orthorhombic CoNiSi4 (Pmmn, no. 59), +1.5% biaxial strain in the (100) plane by MACE-MPA-0 (machine-learned potential) → average volume per atom 13 A^3/atom
Mg2SnSiN4 (Ama2) by PET-OMat-S (machine-learned potential) → average volume per atom 13 A^3/atom
trigonal ordered SrAl0.5Ga0.5SnH (P3m1, no. 156) by r²SCAN → average volume per atom 22 A^3/atom
tetragonal CaGa3Li (I-4m2, no. 119), -4.5% uniaxial strain along [100] by PET-OMAD-S (machine-learned potential) → average volume per atom 19 A^3/atom